We ran AM05 on V$_3$MoCo$_4$Si$_4$ [P$\bar{4}$3m] (remark: doubtful: it includes the strain energy of another functional's geometry) and found that its mixing energy relative to VCoSi and MoCoSi in the F$\bar{4}$3m structure is -11.04 meV per atom.